## Ca2Ir2SO5 (Cm, No. 8)
DFT-PBE results
mean O–neighbor distance (2 nearest neighbors): 2.089 Å
mean S–neighbor distance (2 nearest neighbors): 2.232 Å

## Ti2Si2N4SO (Cm, No. 8)
DFT-PBE results
mean O–neighbor distance (2 nearest neighbors): 1.662 Å
mean S–neighbor distance (2 nearest neighbors): 2.261 Å